compound & system & functional & spontaneous polarization (half the charge switched along c) [μC/cm²] \\
\hline
wurtzite GaN with Gd on 33.3% of the cation sites & (0001) film at +1% biaxial strain, one quasi-random Ga32Gd16N48 cell, uniform polarization reversal through the layered hexagonal structure & PBEsol & 102.3 \\